DFT results

HSE06+SOC run on trigonal NbAgTeO6 (space group P-31c, trigonal), hole carriers finished: Seebeck coefficient at 900 K and a carrier concentration of 1e+18 cm⁻³ = 806 μV K⁻¹, Seebeck coefficient at 900 K and a carrier concentration of 1e+19 cm⁻³ = 607 μV K⁻¹, Seebeck coefficient at 900 K and a carrier concentration of 1e+20 cm⁻³ = 409 μV K⁻¹, Seebeck coefficient at 900 K and a carrier concentration of 1e+21 cm⁻³ = 214 μV K⁻¹
r²SCAN+U run on tetragonal FeBiO4 (space group I4_1md, tetragonal) finished: mean Bi on-site force constant = 430 N/m, mean Fe on-site force constant = 201 N/m, mean O on-site force constant = 185 N/m
r²SCAN+SOC run on orthorhombic AuLaBaS3 (space group Cmcm, orthorhombic), hole carriers finished: largest ratio of power factor to scattering time at 300 K = 5.7 ×10¹⁰ W/(m K² s), largest ratio of power factor to scattering time at 600 K = 17 ×10¹⁰ W/(m K² s), largest ratio of power factor to scattering time at 900 K = 26 ×10¹⁰ W/(m K² s)
DFT (r2SCAN) run on rhombohedral TbLiSe2 (space group R-3m, rhombohedral) finished: Fröhlich coupling constant α for electrons = 1.61, binding energy of the electron polaron = 53 meV, electron-polaron mass m_pol = 0.61 m₀, hole Fröhlich parameter α_h = 2.81, E_bind of the hole polaron = 93 meV, averaged LO-phonon energy E_LO = 32 meV
DFT (r2SCAN) run on half-Heusler SnRhTa, at 600 K finished: percentage ratio of third-order to harmonic forces under classical thermal sampling = 17, 100 × τ_4ph⁻¹/τ_total⁻¹ for heat-carrying modes = 6, off-diagonal contribution to lattice thermal conductivity in percent = 1
DFT (r2SCAN) run on monoclinic GaBaH5 (space group P2_1, monoclinic) finished: average volume per atom = 14.0 A^3/atom
DFT (r2SCAN) run on Sc3Ti5N8 (space group R-3m) finished: slope of ω(P) for the highest-energy phonon = 3.2 cm-1/GPa, −d ln ω_max/d ln V = 1.28, γ_min for phonon modes with ω ≥ 50 cm-1 = 1.07, elastic bulk modulus = 263 GPa
r²SCAN and r²SCAN+rVV10 run on K2ZnTe2 (space group Ibam) finished: ε_∞ = 4.54, lattice contribution to the permittivity ε_latt = 3.39, optical index n = 2.13, n_max − n_min = 0.220, normal-incidence reflectance below the band gap = 0.130, electronic polarisability = 22.4 Å³ per formula unit
r²SCAN+SOC run on trigonal Ca2BaAs2 (space group P-3m1, trigonal), negative charge carriers (e⁻) finished: Seebeck coefficient at 600 K and a carrier concentration of 1e+18 cm⁻³ = -624 μV K⁻¹, Seebeck coefficient at 600 K and a carrier concentration of 1e+19 cm⁻³ = -426 μV K⁻¹, Seebeck coefficient at 600 K and a carrier concentration of 1e+20 cm⁻³ = -234 μV K⁻¹, Seebeck coefficient at 600 K and a carrier concentration of 1e+21 cm⁻³ = -81 μV K⁻¹
r²SCAN+rVV10 run on rhombohedral ScKTeSe (space group R3m, rhombohedral), at 600 K finished: lattice thermal conductivity = 1.8 W/m·K, lattice thermal conductivity κ_pure of isotopically pure material = 1.8 W/m·K, κ_lat (grain size 100 nm) = 1.6 W/m·K, thermal diffusivity due to phonons = 1.3 mm²/s, isochoric heat capacity per unit volume = 1.43 MJ/(m³ K), anharmonic linewidth/frequency (heat-capacity-weighted, %) = 4.2
DFT (r2SCAN) run on tetragonal Nd4Si2O7Se3 (space group I4_1/amd, tetragonal) (remark: without LO-TO splitting) finished: ω_max(Γ) = 1002 cm⁻¹
r²SCAN+SOC run on orthorhombic AgB3O5 (space group Pna2_1, orthorhombic), hole carriers (remark: The holes are so heavy that they may hop rather than move in bands, which the calculation assumes) finished: largest ratio of power factor to scattering time at 300 K = 5.8 ×10¹⁰ W/(m K² s), largest ratio of power factor to scattering time at 600 K = 6.2 ×10¹⁰ W/(m K² s), largest ratio of power factor to scattering time at 900 K = 5.8 ×10¹⁰ W/(m K² s)